Computed values

compound & symmetry & system & method & remark & substitution energy [eV] \\
\hline
CaRh$_2$Ge$_2$ & No. 139 & Zr$_{\mathrm{Ca}}$, site fraction 1/5 & DFT (r2SCAN) & - & 1.04 \\
V$_6$RhCo & No. 200 & Ni$_{\mathrm{Co}}$, site fraction 1/4 & PET-OMat-S (machine-learned potential) & - & 0.03 \\
ZrMoSe$_3$Te & No. 156 & Cl$_{\mathrm{Se}}$ (site 2 of 3), site fraction 1/12 & PET-OMAD-S (machine-learned potential) & doubtful: it includes the strain energy of another functional's geometry & 0.63 \\
NiCuGa$_4$ & No. 69 & Zn$_{\mathrm{Ni}}$, site fraction 1/4 & DFT-LDA & doubtful: it includes the strain energy of another functional's geometry & 1.19 \\